{"compound": "ordered Hf₀.₅Zr₀.₅O₂", "space_group": "Pc, monoclinic", "system": "Si-Si pair (SiHf–SiHf), an ordered alloy, in its lowest form at each charge", "method": "HSE06", "remark": "it may have changed its form; not checked against measurements", "change in formation energy at +2% biaxial strain in the (001) plane (charge 0) [meV]": -340}
{"compound": "wurtzite AlN", "space_group": "P63mc", "system": "Si on Al's site next to Ti on Al's site, in its lowest form at each charge", "method": "HSE06", "remark": "a charge isn't stable at this strain; not checked against measurements", "change in formation energy at +2% biaxial strain in the (001) plane (charge -1, Fermi level at the valence band top) [meV]": -546}